When Te at the Se position (TeSe) in SSeTlY (P63mc, no. 186) (1 in 8) is calculated with DFT (LDA) (remark: doubtful: it includes the strain energy of another functional's geometry), the substitutional energy is 0.81 eV. When Re at the Si position (ReSi) in akimotoite (MgO3Si) (1 in 8) is calculated with DFT-r2SCAN (remark: doubtful), the substitutional energy is 5.57 eV.